Calculated properties

Calculations on a (001)-oriented slab of BaAuGa2 (film thickness ~14 Å, plane indexed on the ordered lattice, In replacing the outermost Ga atoms) with DFT (PBEsol) yield a mean NN distance of 2.833 Å, a height difference Δz between the highest and lowest atoms of 13.80 Å and a dNN between a substituted site and the rest of the film of 2.810 Å.
Calculations on the (10-10) surface of Ta5Mo (P-3m1) (15.9 Å film) with DFT-LDA yield a WF of 3.64 eV.
With HSE06 hybrid DFT, we obtain for orthorhombic MnCoAlB2(010) (No. 38) (10.1 Å slab) a calculated energy band gap of 0.00 eV.
With r2SCAN meta-GGA, we obtain for a neutral P vacancy (site 1 of 4) in InGa3P3As (Cm) (32-atom cell, from the pure elements) an E_form of 4.07 eV.
Calculations on orthorhombic Ti2TaAl3 (No. 65) with PET-OMAD-S (machine-learned potential) yield a VRH shear modulus G of 70.67 GPa, an isotropic Young's modulus in the Voigt–Reuss–Hill (VRH) scheme of 177.0 GPa, a Poisson's ratio (Hill) of 0.252, a longitudinal wave speed cL in a polycrystal of 5.854 km s⁻¹, a S-wave velocity of the polycrystalline material of 3.369 km s⁻¹ and a θD^el of 443.0 K.
With r2SCAN meta-GGA, we obtain for a neutral In vacancy defect in tetragonal InAsO4 (No. 141) (36-atom supercell) a maximum local spin moment of 0.656 μ_B.
Calculations on rhombohedral IrRhCoNi(11-20) (No. 160) (7.9 Å slab) with HSE06 hybrid DFT (remark: doubtful) yield a WF of 4.50 eV.
Calculations on a 2D form of trigonal Pb2Bi2S5 (No. 164) (1L) with DFT-LDA yield an ionization energy of 6.34 eV.
Calculations on substitutional Pb on the Ga site (next to 4 Sb) in orthorhombic Ga3AlAsSb3 (No. 25) (1 out of 12) with r2SCAN meta-GGA yield a unit-cell edge length a of 4.293 Å, a cell length b of 8.608 Å, a lattice constant c of 6.068 Å, an average of the 4 shortest interatomic distances from the doping site of 2.900 Å and an atomic volume change ΔΩ/Ω0 of 2.626 %.
Calculations on tetragonal Ga2Al(001) (No. 123) (18.4 Å slab) with HSE06 hybrid DFT (remark: doubtful: it includes the strain energy of another functional's geometry) yield a surface energy of 0.41 J/m^2.
Calculations on a neutral Ge interstitial in Sc4GeCBi (P21/m) (28-atom cell) with DFT (PBEsol) yield an electronic density of states near the Fermi level (within about 0.4 eV) of 0.508 states/eV per atom.
Calculations on Pt substituting for Sn in NiSnF6 (R-3) (1 in 4) with DFT (PBEsol) yield a net spin magnetisation per cell of 8 μ_B and a maximum local spin moment of 1.688 μ_B.